Simulation summary

[r2SCAN+U] Bi2VO5 (C2/c): compression modulus = 58 GPa
[r2SCAN+rVV10] Cd₂MnTe₃ (P3m1): compression modulus = 42 GPa
[DFT-r2SCAN] CuRuO₄ (Cmmm): compression modulus = 205 GPa
[DFT-r2SCAN] CaGaSn (P6₃/mmc): compression modulus = 47 GPa
[r2SCAN+rVV10] SbAsSe₃ (Pnma): compression modulus = 32 GPa
[DFT-r2SCAN] 3R-silver indium oxide: compression modulus = 127 GPa
[DFT-r2SCAN] Ti₂NbAl₅ (P4/mbm): compression modulus = 127 GPa
[r2SCAN+rVV10] indium oxyhydroxide (InO(OH)) (Pmn2₁): compression modulus = 139 GPa
[DFT-r2SCAN] Ca₂CdN (Cmcm): compression modulus = 44 GPa
[DFT-r2SCAN] Tc₂FeSi (Fm3̄m): compression modulus = 267 GPa
[DFT-r2SCAN] Sc₅O₆ (C2/m): compression modulus = 166 GPa
[DFT-r2SCAN] Nb₃Ga₂C (P4₁32): compression modulus = 201 GPa
[DFT-r2SCAN] Y₃MgN (Imma): compression modulus = 72 GPa
[r2SCAN+rVV10] yttrium indium oxide (YInO₃) (P6₃/mmc): compression modulus = 163 GPa
[DFT-r2SCAN] SmHO (P4/nmm): compression modulus = 120 GPa
[DFT-r2SCAN] orthorhombic PtSi (Pnma): compression modulus = 189 GPa
[DFT-r2SCAN] LiSiBO₄ (I4̄): compression modulus = 102 GPa
[r2SCAN+rVV10] Li2CaSiSe4 (I-42m): compression modulus = 41 GPa
[DFT-r2SCAN] ZrTi₂H₄ (I4₁/a): compression modulus = 140 GPa
[DFT-r2SCAN] MnCo₃Ge₂ (P3̄m1): compression modulus = 193 GPa
[DFT-r2SCAN] Cs₂LiTlF₆ (Fm3̄m): compression modulus = 40 GPa
[DFT-r2SCAN] Ni6AlGe (Fm-3m): compression modulus = 208 GPa
[DFT-r2SCAN] Nb₂Be₁₇ (R3̄m): compression modulus = 144 GPa [experimental value: bulk modulus 141 GPa (hR19)]
[DFT-r2SCAN] SrMn₂Sb₂ (I4/mmm): compression modulus = 41 GPa